Within GAM, PbCdMg<sub>3</sub>SeTe<sub>4</sub> (space group Cm) is found to have a bulk modulus K of 29 GPa.
Within HSE06, CsGeBiCl6 (space group P312) is found to have a bulk modulus K of 12 GPa.
Within SevenNet-0 (machine-learned potential), Co3Pt5 (space group Pmm2) is found to have a bulk modulus K of 205 GPa.
Within SevenNet-0 (machine-learned potential), ZnAg<sub>3</sub>KC<sub>6</sub>N<sub>6</sub> (space group P312) is found to have a bulk modulus K of 26 GPa.